## zinc-blende GaAs [F-43m], K(Ga), charge state -2, K relaxed off-center
HSE06 hybrid DFT results
remark: from a small supercell, whose images affect the defect strongly
interatomic distance between K and the closest of the arsenic atoms neighboring it or its unrelaxed position: 2.87 Å
d(K–As) for the 2nd–4th closest As neighboring K or its starting site: 2.91 Å